We ran PBEsol on HSE06 geometries on the (Sc_Hf–F_O) defect complex in monoclinic HfO2 (P2_1/c, monoclinic) (charge -1, spin 1/2, on the O site with 3 Hf at a mean 2.08 Å, about C1 symmetry, nucleus: Hf with 7 O at 2.05 to 2.24 Å, 3.39 Å from the atom with the most spin) (remark: hardly checked against measurements for such a metal; the orbital term is left out, and may be large; the isotropic part lacks core polarization) and found that its A_iso(¹⁷⁷Hf) is 16.7 MHz and its ¹⁷⁷Hf dipolar HFC A_dip (A∥ = A_iso + 2A_dip) is -1.19 MHz.